Calculations on Mg4NiIr (P4/mmm) with DFT (r2SCAN) yield a net moment of 0.00 μB/atom.

With DFT (r2SCAN), we obtain for SrCo4B4 (P42/n) a net moment of 0.22 μB/atom.

Calculations on ScMn2Si2 (Pbcm) with DFT (r2SCAN) yield a net moment of 0.00 μB/atom.

Calculations on RbCuRu2O8 (R-3) with DFT (r2SCAN) yield a net moment of 0.17 μB/atom.

With DFT (r2SCAN), we obtain for Zr3FeGe3 (C2/m) a net moment of 0.00 μB/atom.

With DFT (r2SCAN), we obtain for Sc4Mg2Zr (Cmmm) a net moment of 0.00 μB/atom.

Calculations on HfFeGe2 (P4/nmm) with DFT (r2SCAN) yield a net moment of 0.00 μB/atom.

Calculations on ZrCoRuIn (F-43m) with DFT (r2SCAN) yield a net moment of 0.00 μB/atom.

Calculations on FeIrAs6 (C2/m) with DFT (r2SCAN) yield a net moment of 0.00 μB/atom.

Calculations on Li2YPuO6 (R-3) with DFT (r2SCAN) yield a net moment of 0.00 μB/atom.

Calculations on Na4PuMo4O16 (I41/a) with DFT (r2SCAN) yield a net moment of 0.00 μB/atom.

With r²SCAN+U, we obtain for YCuF5 (C2/c) a net moment of 0.00 μB/atom.

Calculations on Cs2NaEuBr6 (Fm-3m) with r²SCAN+rVV10 yield a net moment of 0.00 μB/atom.

With r²SCAN+rVV10, we obtain for RbGdSe2 (R-3m) a net moment of 0.00 μB/atom.

With r²SCAN+U, we obtain for Cu3CrF8 (C2) a net moment of 0.00 μB/atom.

Calculations on Ni2RhPt8 (C2/m) with DFT (r2SCAN) yield a net moment of 0.49 μB/atom.

With DFT (r2SCAN), we obtain for Ni3Rh7 (P-1) a net moment of 0.00 μB/atom.

With DFT (r2SCAN), we obtain for CoPd3Pt4 (I4/mmm) a net moment of 0.60 μB/atom.

With DFT (r2SCAN), we obtain for Co2CuSnGe (Pmma) a net moment of 0.22 μB/atom.

With r²SCAN+U, we obtain for CaPaMo2O8 (I-4) a net moment of 0.25 μB/atom.

With r²SCAN+U, we obtain for Ba3Fe3NbSi2O14 (P321) a net moment of 0.22 μB/atom.

With DFT (r2SCAN), we obtain for LiEu4(CN2)3I3 (P63/mmc) a net moment of 1.65 μB/atom.

With r²SCAN+U+rVV10, we obtain for MnIn2Br4 (Fddd) a net moment of 0.00 μB/atom.

With DFT (r2SCAN), we obtain for VMn2Pd6 (Fmmm) a net moment of 0.00 μB/atom.

With DFT (r2SCAN), we obtain for Co2Ir3 (R-3m) a net moment of 0.00 μB/atom.

Calculations on Tl3WI2Cl6 (P-1) with r²SCAN+U+rVV10 yield a net moment of 0.08 μB/atom.

With DFT (r2SCAN), we obtain for LaY4Ag (P4/mmm) a net moment of 0.00 μB/atom.

With DFT (r2SCAN), we obtain for Ti3Ag4 (I4/mmm) a net moment of 0.00 μB/atom.

Calculations on LaTi4Se8 (R-3m) with DFT (r2SCAN) yield a net moment of 0.00 μB/atom.

With r²SCAN+rVV10, we obtain for Rb3LaU2Se6 (C2/m) a net moment of 0.50 μB/atom.

With r²SCAN+U+rVV10, we obtain for Tl2MnFeCl6 (C2/m) a net moment of 0.10 μB/atom.

Calculations on K2CeUS4 (P2/m) with r²SCAN+rVV10 yield a net moment of 0.50 μB/atom.